r²SCAN predicts that Mn7CuSi13 (Cc, no. 9) has a total magnetic moment per atom of 0.00 Bohr magnetons per atom.

r2SCAN+rVV10 predicts that TlCuSe (P4/nmm, no. 129) has a total magnetic moment per atom of 0.00 Bohr magnetons per atom.

r2SCAN+rVV10 predicts that K4HCl2 (R-3m, no. 166) has a heat of formation of -1.36 eV per atom.

r²SCAN gives AlHfF7 (P2_1, no. 4) an average sound velocity v_m of 3.93 km/s, a maximum sound velocity over all directions of 7.17 km/s, a slowest speed of sound in any crystal direction of 2.71 km/s, a longitudinal acoustic impedance of the polycrystalline aggregate of 31.8 MRayl and a Cahill's glass limit of the phonon thermal conductivity at 300 K of 1.21 W/mK.

r2SCAN+U predicts that Mn3MoO6 (R3, no. 146) has a cell volume per atom of 11.4 A^3/atom.

r2SCAN+rVV10 predicts that LiSr2Sn3 (Pmmn, no. 59) has an E_hull (compound itself excluded from the hull) of 11 meV per atom and a DOS at E_F of 0.30 per eV per atom.

r2SCAN+rVV10 predicts that CaAl2As2 (P6_3/mmc, no. 194) has a total magnetic moment per atom of 0.00 Bohr magnetons per atom.

r2SCAN+rVV10 with independent particles and HSE06's gap gives NaGe2N3 (Cmc2_1, no. 36) an independent-particle electronic dielectric constant of 4.34, a V-number of 30.1, a spread of the absorption onset energy E_onset between polarisations of 0.42 eV and an α(589 nm) of 0.00 per μm.

r²SCAN gives ordered Na0.5Li1.5SO4 (P3, no. 143) a heat of formation of -2.01 eV per atom.

r²SCAN predicts that LaPdSi3 (I4mm) has a r2SCAN electron-phonon resistivity at 300 K in the lowest-resistivity direction of 16.42 μΩ·cm, a resistivity ratio of the least conductive to the most conductive direction at the r2SCAN level of 3.41, an electrical resistivity due to phonon scattering at 77 K, calculated with Ziman's formula and the r2SCAN functional of 2.91 μΩ·cm, a phonon-limited TCR at 300 K of 0.379 % per K, a Drude momentum relaxation time at T = 300 K calculated with r²SCAN of 10.0 fs and a ħω_p (r²SCAN) of 4.76 eV.

r²SCAN gives alpha-Cs2MoO4 (Pnma) a heat of formation of -2.29 eV per atom. Measurements on Cs2MoO4 (Pnma) find a formation enthalpy of -1514.6 kJ/mol.

r²SCAN predicts that LuYTl2 (Fm-3m, no. 225) has a heat of formation of -0.38 eV per atom.